DFT results

Experiment gives GaSe (phase not stated) an electron affinity of 3.35 eV. According to PBE+D3(BJ), a sheet of GaSe (space group P-6m2) (3 layers) has an electron affinity of 4.04 eV.
At the GGA-PBEsol level, the (11-20) surface plane of BiNbLi2O6 (space group R-3) (10.4 Å thin film) shows an electron affinity of 6.20 eV.